Computed values

Q: What does LDA give for magnesium- and tantalum-codoped wurtzite AlN, with 4.17% and 2.08% of cation sites occupied, respectively (zero stress, single Al45Mg2TaN48 SQS, monodomain state) (remark: not checked against measurements)?
A: The elastic constant C11 is 378 GPa, the elastic constant C12 is 142 GPa, the elastic constant C13 is 115 GPa, the elastic constant C33 is 339 GPa and the elastic constant C44 is 111 GPa.

Q: What does LDA give for In-substituted wurtzite AlN (16.7% cation-site substitution) ((0001)-oriented film at 0% biaxial strain, single Al40In8N48 special quasirandom structure, monodomain) (remark: not checked against measurements)?
A: The elastic constant C11 is 357 GPa, the elastic constant C12 is 137 GPa, the elastic constant C13 is 110 GPa, the elastic constant C33 is 355 GPa and the elastic constant C44 is 99 GPa.

Q: What does HSE06 give for HfO2 with molybdenum on 6.25% of its cation sites and charge-compensating vacancies on 3.12% of its cation sites, in the polar orthorhombic Pca2_1 phase (mechanically free, single Hf29Mo2O64 SQS, monodomain, long axis as 1, polarization as 3, sign of P taken from the fluorite reference) (remark: not checked against measurements)?
A: The elastic constant C11 is 262 GPa, the elastic constant C22 is 348 GPa, the elastic constant C33 is 352 GPa, the elastic constant C23 is 102 GPa, the elastic constant C13 is 63 GPa and the elastic constant C12 is 86 GPa.

Q: What does r²SCAN give for the polar Pca2₁ phase of ZrO2 with 12.5 cat.% Te (mechanically free, single Zr28Te4O64 SQS, monodomain, long axis as 1, polarization as 3, sign of P taken from the fluorite reference) (remark: not checked against measurements)?
A: The elastic constant C11 is 321 GPa, the elastic constant C22 is 325 GPa, the elastic constant C33 is 335 GPa, the elastic constant C23 is 113 GPa, the elastic constant C13 is 100 GPa and the elastic constant C12 is 134 GPa.

Task: estimate the r²SCAN result for polar orthorhombic (Pca21) ZrO2 with Sc on 12.5% of the cation sites and compensating vacancies on 3.12% of the O sites (stress-free, one quasi-random Zr28Sc4O62 cell, single domain, axis 1 the long one and 3 along the polarization as counted from fluorite) (remark: not checked against measurements; the polar phase is strongly distorted).
Answer: elastic constant C11 307 GPa, elastic constant C22 381 GPa, elastic constant C33 394 GPa, elastic constant C23 129 GPa, elastic constant C13 96 GPa and elastic constant C12 126 GPa

Task: estimate the LDA result for Ca-doped polar orthorhombic HfO2 (Pca2₁) with Ca on 3.12% of cation sites and charge-compensating vacancies on 1.56% of O sites (film orientation (111), biaxial strain -3%, alloy model: one Hf31CaO63 SQS, domain state: single, tensor axes: 1 = long axis, 3 = P direction from the fluorite reference) (remark: not checked against measurements).
Answer: elastic constant C11 462 GPa, elastic constant C22 419 GPa, elastic constant C33 387 GPa, elastic constant C23 145 GPa, elastic constant C13 164 GPa and elastic constant C12 204 GPa

Task: estimate the HSE06 result for magnesium- and hafnium-codoped wurtzite GaN, with 25% and 25% of cation sites occupied, respectively (zero stress, single Ga24Mg12Hf12N48 SQS, monodomain state) (remark: not checked against measurements).
Answer: elastic constant C11 261 GPa, elastic constant C12 126 GPa, elastic constant C13 113 GPa, elastic constant C33 174 GPa and elastic constant C44 80 GPa

Task: estimate the PBEsol result for polar orthorhombic (Pca21) ZrO2 with Ti on 6.25% of the cation sites ((001) film at -1% biaxial strain, one quasi-random Zr30Ti2O64 cell, single domain, axis 1 the long one and 3 along the polarization as counted from fluorite) (remark: not checked against measurements).
Answer: elastic constant C11 382 GPa, elastic constant C22 373 GPa, elastic constant C33 373 GPa, elastic constant C23 129 GPa, elastic constant C13 114 GPa and elastic constant C12 158 GPa

Task: estimate the r2SCAN+rVV10 result for B-substituted wurtzite Al0.67Sc0.33N (16.7% cation-site substitution) ((0001)-oriented film at +2% biaxial strain, single Al24Sc16B8N48 special quasirandom structure, monodomain) (remark: not checked against measurements).
Answer: elastic constant C11 255 GPa, elastic constant C12 127 GPa, elastic constant C13 118 GPa, elastic constant C33 171 GPa and elastic constant C44 105 GPa

Task: estimate the r2SCAN+rVV10 result for the polar Pca2₁ phase of HfO2 with 6.25 cat.% Si (film orientation (001), biaxial strain -1%, alloy model: one Hf30Si2O64 SQS, domain state: single, tensor axes: 1 = long axis, 3 = P direction from the fluorite reference) (remark: not checked against measurements).
Answer: elastic constant C11 355 GPa, elastic constant C22 397 GPa, elastic constant C33 413 GPa, elastic constant C23 142 GPa, elastic constant C13 102 GPa and elastic constant C12 146 GPa

Q: What does PBEsol give for HfO2:(Sc,Ta) in the polar Pca2₁ phase, on 6.25% and 6.25% of cation sites respectively (mechanically free, single Hf28Sc2Ta2O64 SQS, monodomain, long axis as 1, polarization as 3, sign of P taken from the fluorite reference) (remark: not checked against measurements)?
A: The elastic constant C11 is 384 GPa, the elastic constant C22 is 395 GPa, the elastic constant C33 is 386 GPa, the elastic constant C23 is 129 GPa, the elastic constant C13 is 114 GPa and the elastic constant C12 is 149 GPa.

Task: estimate the r2SCAN+rVV10 result for Sr-doped polar orthorhombic HfO2 (Pca2₁) with Sr on 9.38% of cation sites and charge-compensating vacancies on 4.69% of O sites (mechanically free, single Hf29Sr3O61 SQS, monodomain, long axis as 1, polarization as 3, sign of P taken from the fluorite reference) (remark: not checked against measurements; the polar phase is strongly distorted).
Answer: elastic constant C11 303 GPa, elastic constant C22 367 GPa, elastic constant C33 334 GPa, elastic constant C23 132 GPa, elastic constant C13 89 GPa and elastic constant C12 132 GPa

Q: What does HSE06 give for Mg-substituted wurtzite BeO (8.33% cation-site substitution) (zero stress, single Be44Mg4O48 SQS, monodomain state) (remark: not checked against measurements)?
A: The elastic constant C11 is 411 GPa, the elastic constant C12 is 131 GPa, the elastic constant C13 is 106 GPa, the elastic constant C33 is 417 GPa and the elastic constant C44 is 133 GPa.

Task: estimate the PBEsol result for the polar Pca2₁ phase of ZrO2 with 12.5 cat.% Ti (film orientation (111), biaxial strain 0%, alloy model: one Zr28Ti4O64 SQS, domain state: single, tensor axes: 1 = long axis, 3 = P direction from the fluorite reference) (remark: not checked against measurements).
Answer: elastic constant C11 261 GPa, elastic constant C22 345 GPa, elastic constant C33 337 GPa, elastic constant C23 100 GPa, elastic constant C13 56 GPa and elastic constant C12 90 GPa

Task: estimate the HSE06 result for polar orthorhombic (Pca21) Hf0.25Zr0.75O2 with Y on 12.5% of the cation sites and compensating vacancies on 3.12% of the O sites (stress-free, one quasi-random Zr21Hf7Y4O62 cell, single domain, axis 1 the long one and 3 along the polarization as counted from fluorite) (remark: not checked against measurements; a more distorted form of the stress-free polar phase is lower).
Answer: elastic constant C11 332 GPa, elastic constant C22 387 GPa, elastic constant C33 379 GPa, elastic constant C23 131 GPa, elastic constant C13 104 GPa and elastic constant C12 134 GPa

Q: What does r2SCAN+rVV10 give for polar orthorhombic Hf0.5Zr0.5O2 with both Si substitution (6.25% of cation sites) and uncompensated O-site vacancies (1.56% of O sites) (mechanically free, single Hf15Zr15Si2O63 SQS, monodomain, long axis as 1, polarization as 3, sign of P taken from the fluorite reference) (remark: not checked against measurements)?
A: The elastic constant C11 is 311 GPa, the elastic constant C22 is 387 GPa, the elastic constant C33 is 392 GPa, the elastic constant C23 is 137 GPa, the elastic constant C13 is 99 GPa and the elastic constant C12 is 127 GPa.